Compound, System, Theory, Remark, Average I–Al ICOHP of added I bonded to 2 Al [eV], Average I–Al ICOBI of added I atoms coordinated to 2 Al
"I adsorbed on clean Al(110), coverage 6.7 nm⁻²", simulation cell with a 0.90 nm² cross-section parallel to the surface, r²SCAN+rVV10, from a provisional projection, -3.41, 0.56